Computed values

Q: What does LAK on r2SCAN geometries give for Ge-doped 3C-SiC (F-43m) with 3.12% of the C sites substituted (1.5×10²¹ cm⁻³) (periodically repeated neutral dopants, lattice constants fixed at the undoped r2SCAN values, no SOC) (remark: not checked against measurements; the valence band edge is ill-defined)?
A: The calculated mean energy of the Ge p level in the gap (above the valence band edge) is 0.14 eV, the calculated bottom of the Ge p level in the gap (above the valence band edge) is -0.15 eV, the calculated top of the Ge p level in the gap (above the valence band edge) is 0.43 eV, the electron occupancy of the Ge p-derived defect level in the gap is 100 % and the share on Ge of the Ge p level in the gap is 27 %.